Calculated properties

Calculations on the gas-phase dissociation BH(OEt) → B(OEt) + H with r2SCAN-D4//ωB97X-D3(BJ) (remark: not checked against measurements) yield a bond dissociation energy at 0 K of 2.63 eV.
Calculations on the gas-phase dissociation TaCl4(dmae) → TaCl4 + dmae (dmae: 2-dimethylaminoethoxo) with B2GP-PLYP-D3(BJ)//ωB97X-D3(BJ) (remark: not checked against measurements) yield a bond dissociation energy at 0 K of 5.32 eV.